Relaxed structures from a DFT study of C on P's site at the P core of the Lomer edge dislocation in GaP (F-43m)

They can include metastable forms and reference structures, such as a clean host or a free molecule. Learned potentials proposed many of the starting structures, and made any amorphous part.

The defect in the dipole's cell (CGa280P279, charge +1), relaxed in r2SCAN:
560
Lattice="19.1433 -19.3605 -1.9294 19.1434 19.3605 1.9258 0 0 15.4207" pbc="T T T"
Ga 19.104 -17.29 -0.003
P 17.302 -15.852 -0.004
P 21.15 -15.925 -0.005
Ga 19.658 -11.776 -0.005
Ga 23.496 -11.814 -0.005
Ga 15.914 -11.696 -0.004
Ga 12.144 -11.53 -0.002
P 25.494 -10.465 -0.003
P 21.597 -10.395 -0.005
P 10.213 -10.256 0
P 14.077 -10.271 -0.004
P 17.816 -10.343 -0.005
Ga 8.287 -6.421 0.003
Ga 12.129 -6.42 -0.003
Ga 15.887 -6.314 -0.005
Ga 19.607 -6.233 -0.003
Ga 23.463 -6.213 -0.002
Ga 27.388 -6.128 -0.002
Ga 31.32 -6.127 -0.002
P 10.207 -5.171 0
P 6.454 -5.027 0.004
P 13.962 -5.026 -0.003
P 17.671 -4.845 -0.002
P 21.478 -4.833 -0.002
P 25.364 -4.772 -0.001
P 33.337 -4.767 0
P 29.354 -4.656 -0.001
Ga 8.991 -1.202 0.002
Ga 11.419 -1.203 0
Ga 5.306 -0.793 0.002
Ga 15.104 -0.796 0
Ga 1.443 -0.708 0.003
Ga 18.963 -0.718 0
Ga 22.854 -0.67 0
Ga 26.823 -0.562 0.002
Ga 35.829 -0.629 0.018
Ga 31.919 -0.534 0
P 18.766 -18.641 1.923
Ga 21.386 -14.557 1.92
Ga 17.567 -14.498 1.91
P 23.403 -13.213 1.921
P 19.536 -13.14 1.922
P 15.771 -13.048 1.891
Ga 10.212 -8.972 1.927
Ga 14.077 -8.978 1.917
Ga 17.83 -9.009 1.922
Ga 21.607 -9.006 1.923
Ga 25.49 -9.031 1.925
P 8.274 -7.709 1.931
P 12.146 -7.707 1.924
P 15.951 -7.627 1.922
P 19.695 -7.6 1.925
P 23.537 -7.618 1.925
P 27.421 -7.568 1.925
Ga 10.205 -3.896 1.928
Ga 6.562 -3.717 1.933
Ga 13.851 -3.717 1.923
Ga 17.483 -3.49 1.925
Ga 21.302 -3.458 1.926
Ga 25.242 -3.37 1.926
Ga 33.459 -3.36 1.926
Ga 29.37 -3.216 1.926
P 8.45 -2.443 1.927
P 11.961 -2.444 1.929
P 4.903 -2.132 1.928
P 15.511 -2.133 1.927
P 19.298 -2.068 1.927
P 23.158 -2.035 1.927
P 35.539 -2.023 1.925
P 27.169 -1.925 1.926
P 31.545 -1.906 1.925
Ga 7.852 1.822 1.926
Ga 12.551 1.82 1.93
Ga 3.859 2.012 1.926
Ga 16.536 2.007 1.929
Ga 20.406 2.057 1.928
Ga 24.204 2.122 1.928
Ga 34.296 2.346 1.923
Ga 27.749 2.582 1.926
Ga 31.206 2.769 1.925
P 10.204 2.972 1.928
P 5.979 3.317 1.924
P 14.425 3.316 1.931
P 18.383 3.435 1.93
P 22.211 3.492 1.929
P 25.792 3.771 1.927
C 32.915 3.751 1.924
P 29.386 4.134 1.926
Ga 8.27 7.409 1.927
Ga 12.144 7.41 1.928
Ga 16.059 7.548 1.93
Ga 19.897 7.586 1.931
Ga 23.646 7.691 1.929
Ga 27.412 7.858 1.927
P 10.207 8.874 1.928
P 14.063 8.897 1.929
P 17.959 8.966 1.93
P 21.734 9.025 1.931
P 25.479 9.105 1.929
Ga 19.945 13.14 1.929
Ga 23.669 13.053 1.932
Ga 16.094 13.154 1.929
P 18.074 14.538 1.929
P 21.884 14.521 1.929
Ga 33.024 4.901 3.566
Ga 19.149 -17.296 3.85
P 17.349 -15.864 3.843
P 21.175 -15.923 3.849
Ga 19.655 -11.777 3.848
Ga 23.494 -11.815 3.849
Ga 15.885 -11.716 3.815
Ga 12.172 -11.553 3.819
P 17.799 -10.362 3.838
P 10.229 -10.278 3.843
P 14.077 -10.267 3.845
Ga 15.886 -6.314 3.849
Ga 35.829 -0.629 3.831
P 34.016 0.835 3.816
P 28.28 1.307 3.843
P 30.522 1.36 3.81
Ga 29.363 5.384 3.845
P 31.336 6.515 3.822
P 25.493 -10.465 3.852
P 21.594 -10.396 3.85
Ga 8.286 -6.421 3.859
Ga 12.13 -6.421 3.851
Ga 19.607 -6.233 3.852
Ga 23.463 -6.213 3.852
Ga 27.388 -6.128 3.852
Ga 31.32 -6.127 3.854
P 10.208 -5.172 3.855
P 6.454 -5.026 3.86
P 13.961 -5.026 3.852
P 17.67 -4.846 3.852
P 21.478 -4.833 3.853
P 25.364 -4.772 3.852
P 33.337 -4.767 3.852
P 29.354 -4.656 3.852
Ga 8.991 -1.203 3.856
Ga 11.42 -1.204 3.856
Ga 5.307 -0.794 3.856
Ga 15.104 -0.797 3.855
Ga 1.443 -0.708 3.853
Ga 18.963 -0.718 3.855
Ga 22.854 -0.671 3.854
Ga 26.823 -0.562 3.85
Ga 31.918 -0.534 3.851
P 7.416 0.498 3.853
P 12.996 0.496 3.859
P 3.503 0.663 3.853
P 16.907 0.661 3.857
P 20.786 0.711 3.856
P 24.678 0.786 3.855
Ga 10.205 4.445 3.855
Ga 6.15 4.706 3.852
Ga 14.259 4.705 3.858
Ga 18.162 4.803 3.857
Ga 21.981 4.851 3.856
Ga 25.669 5.092 3.852
P 8.246 5.959 3.854
P 12.165 5.96 3.856
P 16.15 6.148 3.858
P 20.018 6.218 3.858
P 23.728 6.367 3.856
P 27.421 6.579 3.855
Ga 10.208 10.322 3.855
Ga 14.068 10.332 3.856
Ga 17.948 10.359 3.858
Ga 21.722 10.365 3.859
Ga 25.48 10.394 3.858
P 16.019 11.746 3.856
P 23.604 11.739 3.859
P 12.138 11.793 3.855
P 19.856 11.77 3.857
Ga 18.249 15.916 3.855
Ga 22.071 15.877 3.856
P 20.256 17.298 3.854
P 32.943 3.799 5.699
P 18.773 -18.643 5.778
Ga 21.393 -14.557 5.777
Ga 17.576 -14.514 5.772
P 23.407 -13.212 5.777
P 19.538 -13.143 5.776
P 15.829 -12.998 5.772
Ga 10.219 -8.985 5.772
Ga 14.077 -8.98 5.773
Ga 17.823 -9.019 5.768
Ga 21.606 -9.007 5.778
Ga 25.489 -9.031 5.779
P 8.281 -7.717 5.782
P 12.146 -7.711 5.778
P 15.95 -7.63 5.776
P 19.69 -7.607 5.775
P 23.536 -7.619 5.779
P 27.42 -7.569 5.78
Ga 10.205 -3.898 5.784
Ga 6.562 -3.719 5.79
Ga 13.851 -3.719 5.779
Ga 17.482 -3.492 5.78
Ga 21.3 -3.46 5.782
Ga 25.239 -3.371 5.779
Ga 33.463 -3.36 5.776
Ga 29.361 -3.219 5.78
P 8.451 -2.444 5.782
P 11.961 -2.446 5.785
P 4.903 -2.133 5.783
P 15.51 -2.135 5.783
P 19.296 -2.069 5.782
P 23.155 -2.036 5.782
P 35.535 -2.009 5.765
P 27.164 -1.923 5.779
P 31.54 -1.912 5.772
Ga 7.859 1.822 5.781
Ga 12.551 1.82 5.785
Ga 3.876 2.01 5.781
Ga 16.533 2.007 5.784
Ga 20.399 2.056 5.783
Ga 24.189 2.118 5.781
Ga 34.494 2.124 5.769
Ga 27.72 2.578 5.767
Ga 31.019 2.581 5.771
P 10.206 2.972 5.783
P 5.988 3.318 5.779
P 14.423 3.316 5.786
P 18.379 3.436 5.785
P 22.202 3.492 5.784
P 25.77 3.772 5.78
P 29.361 4.13 5.775
Ga 8.269 7.409 5.782
Ga 12.144 7.41 5.783
Ga 16.059 7.548 5.785
Ga 19.897 7.586 5.785
Ga 23.648 7.69 5.783
Ga 27.415 7.856 5.781
P 10.207 8.874 5.782
P 14.063 8.897 5.784
P 17.96 8.966 5.785
P 21.736 9.025 5.785
P 25.482 9.103 5.785
Ga 19.945 13.14 5.785
Ga 23.669 13.053 5.787
Ga 16.094 13.154 5.783
P 18.074 14.537 5.782
P 21.884 14.521 5.784
Ga 19.156 -17.301 7.707
P 17.355 -15.865 7.706
P 21.177 -15.923 7.705
Ga 19.658 -11.78 7.705
Ga 23.496 -11.814 7.706
Ga 15.907 -11.685 7.706
Ga 12.155 -11.519 7.709
P 25.494 -10.465 7.707
P 21.596 -10.397 7.705
P 10.215 -10.259 7.71
P 14.079 -10.262 7.707
P 17.816 -10.345 7.705
Ga 8.292 -6.431 7.713
Ga 12.129 -6.426 7.707
Ga 15.885 -6.319 7.705
Ga 19.602 -6.241 7.707
Ga 23.461 -6.214 7.707
Ga 27.385 -6.13 7.708
Ga 31.32 -6.128 7.708
P 10.209 -5.175 7.71
P 6.459 -5.032 7.714
P 13.961 -5.03 7.707
P 17.669 -4.849 7.708
P 21.473 -4.838 7.708
P 25.362 -4.772 7.707
P 33.338 -4.766 7.705
P 29.352 -4.658 7.707
Ga 8.991 -1.204 7.712
Ga 11.42 -1.205 7.711
Ga 5.309 -0.794 7.711
Ga 15.103 -0.797 7.71
Ga 1.449 -0.712 7.71
Ga 18.959 -0.719 7.71
Ga 22.845 -0.672 7.709
Ga 35.85 -0.663 7.704
Ga 26.799 -0.572 7.708
Ga 31.91 -0.569 7.706
P 7.418 0.498 7.708
P 12.995 0.496 7.713
P 3.507 0.663 7.708
P 16.905 0.661 7.712
P 20.78 0.712 7.711
P 24.666 0.786 7.71
P 34.032 0.795 7.706
P 28.237 1.303 7.705
P 30.475 1.307 7.705
Ga 10.206 4.445 7.71
Ga 6.153 4.706 7.707
Ga 14.258 4.705 7.713
Ga 18.161 4.803 7.713
Ga 21.978 4.851 7.712
Ga 25.666 5.092 7.707
Ga 33.042 5.077 7.665
Ga 29.355 5.366 7.703
P 8.248 5.96 7.709
P 12.166 5.96 7.711
P 16.149 6.148 7.713
P 20.016 6.219 7.713
P 23.726 6.368 7.712
P 27.422 6.577 7.709
P 31.29 6.57 7.702
Ga 10.208 10.322 7.71
Ga 14.068 10.331 7.711
Ga 17.948 10.358 7.712
Ga 21.723 10.364 7.713
Ga 25.481 10.393 7.712
P 16.02 11.746 7.711
P 23.605 11.738 7.714
P 12.138 11.792 7.71
P 19.857 11.769 7.712
Ga 18.244 15.923 7.704
Ga 22.07 15.878 7.71
P 20.256 17.3 7.707
P 18.773 -18.644 9.637
Ga 21.393 -14.557 9.635
Ga 17.576 -14.514 9.641
P 23.406 -13.212 9.633
P 19.538 -13.143 9.634
P 15.829 -12.998 9.641
Ga 10.219 -8.985 9.649
Ga 14.077 -8.98 9.639
Ga 17.823 -9.019 9.643
Ga 21.606 -9.007 9.634
Ga 25.489 -9.031 9.635
P 8.28 -7.717 9.644
P 12.146 -7.711 9.638
P 15.95 -7.63 9.635
P 19.69 -7.607 9.638
P 23.536 -7.618 9.635
P 27.419 -7.569 9.636
Ga 10.205 -3.898 9.637
Ga 6.563 -3.719 9.642
Ga 13.851 -3.719 9.632
Ga 17.481 -3.492 9.635
Ga 21.298 -3.46 9.635
Ga 25.236 -3.374 9.636
Ga 33.467 -3.37 9.636
Ga 29.357 -3.226 9.636
P 8.451 -2.444 9.638
P 11.961 -2.446 9.641
P 4.905 -2.134 9.637
P 15.51 -2.135 9.637
P 19.295 -2.069 9.637
P 23.152 -2.036 9.636
P 35.544 -2.027 9.635
P 27.16 -1.926 9.636
P 31.543 -1.924 9.636
Ga 7.86 1.821 9.636
Ga 12.55 1.819 9.64
Ga 3.878 2.009 9.636
Ga 16.532 2.007 9.639
Ga 20.396 2.056 9.639
Ga 24.184 2.118 9.638
Ga 34.512 2.122 9.634
Ga 27.707 2.577 9.636
Ga 31.004 2.58 9.636
P 10.207 2.972 9.638
P 5.989 3.318 9.634
P 14.423 3.316 9.641
P 18.377 3.436 9.641
P 22.198 3.493 9.64
P 25.762 3.775 9.638
P 32.942 3.786 9.634
P 29.353 4.128 9.636
Ga 8.27 7.409 9.637
Ga 12.144 7.41 9.639
Ga 16.059 7.548 9.641
Ga 19.897 7.587 9.641
Ga 23.647 7.69 9.64
Ga 27.413 7.853 9.638
P 10.207 8.875 9.638
P 14.063 8.897 9.639
P 17.959 8.967 9.641
P 21.735 9.026 9.642
P 25.481 9.103 9.64
Ga 19.944 13.142 9.637
Ga 23.67 13.054 9.642
Ga 16.095 13.155 9.637
P 18.074 14.542 9.633
P 21.885 14.521 9.638
Ga 19.149 -17.296 11.565
P 17.348 -15.864 11.57
P 21.175 -15.923 11.562
Ga 19.655 -11.777 11.563
Ga 23.494 -11.815 11.562
Ga 15.885 -11.715 11.598
Ga 12.172 -11.553 11.598
P 25.493 -10.465 11.563
P 17.799 -10.362 11.573
P 21.594 -10.396 11.561
P 10.229 -10.277 11.578
P 14.077 -10.267 11.568
Ga 8.286 -6.421 11.568
Ga 12.13 -6.421 11.563
Ga 15.886 -6.315 11.562
Ga 19.606 -6.233 11.562
Ga 23.462 -6.213 11.563
Ga 27.386 -6.129 11.564
Ga 31.32 -6.127 11.565
P 10.208 -5.172 11.566
P 6.453 -5.026 11.569
P 13.961 -5.026 11.562
P 17.67 -4.846 11.563
P 21.477 -4.833 11.563
P 25.363 -4.772 11.564
P 33.338 -4.766 11.568
P 29.352 -4.658 11.565
Ga 8.992 -1.204 11.567
Ga 11.42 -1.205 11.566
Ga 5.309 -0.795 11.567
Ga 15.102 -0.797 11.565
Ga 1.45 -0.712 11.567
Ga 18.959 -0.719 11.565
Ga 22.844 -0.673 11.564
Ga 35.85 -0.663 11.566
Ga 26.799 -0.572 11.565
Ga 31.911 -0.57 11.565
P 7.418 0.498 11.563
P 12.995 0.497 11.569
P 3.507 0.662 11.563
P 16.905 0.661 11.567
P 20.78 0.711 11.566
P 24.665 0.786 11.565
P 34.032 0.794 11.563
P 28.237 1.303 11.567
P 30.475 1.307 11.566
Ga 10.206 4.445 11.566
Ga 6.153 4.706 11.563
Ga 14.258 4.705 11.568
Ga 18.161 4.803 11.568
Ga 21.978 4.851 11.568
Ga 25.666 5.092 11.568
Ga 33.042 5.076 11.604
Ga 29.355 5.366 11.569
P 8.248 5.96 11.565
P 12.165 5.96 11.567
P 16.149 6.148 11.569
P 20.016 6.219 11.569
P 23.726 6.367 11.568
P 27.422 6.576 11.566
P 31.29 6.57 11.568
Ga 10.208 10.322 11.566
Ga 14.068 10.332 11.567
Ga 17.948 10.36 11.568
Ga 21.721 10.367 11.569
Ga 25.481 10.394 11.568
P 16.02 11.748 11.567
P 23.605 11.739 11.569
P 12.139 11.793 11.566
P 19.855 11.773 11.567
Ga 18.253 15.912 11.565
Ga 22.072 15.877 11.567
P 20.258 17.299 11.564
P 18.766 -18.641 13.492
Ga 21.386 -14.558 13.492
Ga 17.567 -14.497 13.503
P 23.403 -13.213 13.489
P 19.536 -13.14 13.488
P 15.771 -13.048 13.522
Ga 10.212 -8.972 13.493
Ga 14.078 -8.978 13.496
Ga 17.83 -9.009 13.489
Ga 21.607 -9.006 13.489
Ga 25.49 -9.031 13.491
P 8.274 -7.709 13.495
P 12.146 -7.707 13.491
P 15.951 -7.627 13.489
P 19.695 -7.6 13.489
P 23.537 -7.618 13.49
P 27.42 -7.568 13.492
Ga 10.205 -3.896 13.493
Ga 6.561 -3.717 13.499
Ga 13.851 -3.717 13.489
Ga 17.483 -3.49 13.491
Ga 21.301 -3.458 13.492
Ga 25.239 -3.371 13.493
Ga 33.463 -3.36 13.496
Ga 29.362 -3.219 13.492
P 8.45 -2.443 13.494
P 11.961 -2.444 13.496
P 4.902 -2.132 13.494
P 15.51 -2.133 13.493
P 19.297 -2.068 13.492
P 23.155 -2.035 13.492
P 35.535 -2.009 13.506
P 27.164 -1.923 13.494
P 31.54 -1.911 13.5
Ga 7.859 1.822 13.492
Ga 12.551 1.82 13.495
Ga 3.876 2.009 13.492
Ga 16.533 2.007 13.494
Ga 20.399 2.056 13.494
Ga 24.189 2.118 13.495
Ga 34.494 2.123 13.499
Ga 27.72 2.578 13.505
Ga 31.018 2.581 13.5
P 10.206 2.972 13.493
P 5.988 3.318 13.49
P 14.423 3.316 13.496
P 18.379 3.435 13.496
P 22.202 3.492 13.495
P 25.77 3.772 13.496
P 29.361 4.13 13.498
Ga 8.269 7.409 13.493
Ga 12.144 7.41 13.494
Ga 16.059 7.548 13.496
Ga 19.897 7.587 13.496
Ga 23.648 7.69 13.496
Ga 27.415 7.856 13.494
P 10.207 8.874 13.493
P 14.063 8.897 13.494
P 17.959 8.967 13.496
P 21.735 9.026 13.496
P 25.482 9.104 13.495
Ga 19.943 13.142 13.497
Ga 23.668 13.054 13.497
Ga 16.094 13.155 13.496
P 18.073 14.542 13.498
P 21.884 14.522 13.495
P 32.942 3.799 13.57
P 7.415 0.498 15.418
P 12.996 0.497 15.424
P 3.503 0.663 15.419
P 16.907 0.661 15.422
P 20.786 0.711 15.421
P 24.679 0.787 15.421
P 28.28 1.307 15.429
Ga 10.205 4.445 15.421
Ga 6.15 4.706 15.419
Ga 14.259 4.705 15.423
Ga 18.162 4.803 15.423
Ga 21.98 4.851 15.423
Ga 25.668 5.092 15.423
Ga 29.363 5.385 15.427
P 8.246 5.959 15.42
P 12.165 5.96 15.422
P 16.15 6.148 15.424
P 20.017 6.218 15.424
P 23.728 6.367 15.423
P 31.336 6.516 15.447
P 27.421 6.579 15.42
Ga 10.208 10.322 15.421
Ga 14.068 10.332 15.422
Ga 17.948 10.359 15.423
Ga 21.722 10.365 15.424
Ga 25.48 10.394 15.423
P 16.02 11.746 15.422
P 23.604 11.739 15.424
P 12.139 11.792 15.421
P 19.856 11.77 15.423
Ga 18.244 15.923 15.427
Ga 22.07 15.878 15.423
P 20.256 17.3 15.422
P 34.016 0.835 15.452
P 30.522 1.36 15.461
Ga 33.024 4.902 15.702
